compound  space group  system  measured  method  result
ZnBeSe2  P-4m2  -  -  r2SCAN+rVV10  volume 20 Å^3/atom
LaSbTe3  P2/m  -  -  r2SCAN+rVV10  ρ 6.68 g cm⁻³; E_compound − E_competing phases 30 meV/atom; atomization energy per atom 3.91 eV per atom; total density of states (TDOS) at EF 0.17 per eV per atom
Li5RuO4  C2/m  -  -  r2SCAN meta-GGA  maximum local magnetic moment 1.70 μB; saturation magnetisation μ_0M_s 0.00 T; energy by which FM order is favored over the best competing order -8 meV per magnetic atom
ZrTiMn2Ge2  P-62m  -  -  r2SCAN meta-GGA  calculated VBM–CBM gap 0.0 eV
CsKAuBi  Ama2  -  -  HSE06 hybrid DFT  calculated VBM–CBM gap 1.5 eV
CoSnO3 (cobalt metastannate)  R3c  -  -  r2SCAN+U  bulk modulus B0 192 GPa
La3BiS3  R3c  (01-12) face  -  r2SCAN+rVV10  γ_surf 0.8 J/m²
LiZnAs (lithium zinc arsenide)  P4/nmm  -  -  r2SCAN meta-GGA  magnetization M 0.0 μB per atom
LuFe4B  P6/mmm  -  saturation moment per atom = 0.87 μB (CeCo4B type, 4.2 K)  r2SCAN meta-GGA  maximum local magnetic moment 2.77 μB; saturation magnetisation μ_0M_s 1.28 T; abs(P(EF)) 7 %; energy by which FM order is favored over the best competing order 26 meV per magnetic atom
TaGaC  P3m1  -  -  r2SCAN meta-GGA  volume 13 Å^3/atom
Sr2C3  C2/m  -  -  r2SCAN meta-GGA  ρ 4.03 g cm⁻³; atomization energy per atom 5.46 eV per atom
GeSbAsSe5  P2_12_12_1  -  -  r2SCAN+rVV10  formation energy -0.2 eV per atom
AlGe3N5  Pna2_1  -  -  r2SCAN meta-GGA  magnetization M 0.0 μB per atom
Na8ZnMn2O3F8  P3m1  -  -  HSE06 hybrid DFT  maximum local magnetic moment 4.00 μB; saturation magnetisation μ_0M_s 0.00 T; energy by which FM order is favored over the best competing order -128 meV per magnetic atom
Zr6N7  Cmcm  (027) face  -  r2SCAN meta-GGA  γ_surf 1.8 J/m²
ScAlZrSe5  Pmn2_1  -  -  r2SCAN+rVV10  magnetization M 0.0 μB per atom
Sr2Tc3O8  Cmmm  -  -  HSE06 hybrid DFT  formation energy -2.1 eV per atom
CuPdO2  I4_122  -  -  r2SCAN+U  ρ 7.22 g cm⁻³; E_compound − E_competing phases -34 meV/atom
L12 CoPt3  -  -  -  r2SCAN meta-GGA  ρ 18.44 g cm⁻³; E_compound − E_competing phases -3 meV/atom; atomization energy per atom 5.58 eV per atom; total density of states (TDOS) at EF 0.79 per eV per atom
Hf2Si (dihafnium silicide)  Pnma  (112) face  -  r2SCAN meta-GGA  E_vac − EF 3.9 eV
LiVMoO6  Cm  -  -  r2SCAN+rVV10  magnetization M 0.0 μB per atom
ordered Mg3Sb0.5As1.5  Ia-3  -  -  r2SCANh  magnetization M 0.0 μB per atom
Mn3FeBe2B4  Amm2  -  -  r2SCAN meta-GGA  modulus of elasticity in shear 219 GPa; E-modulus 523 GPa
Ti2VO6  Cc  -  -  r2SCAN+U  bulk modulus B0 204 GPa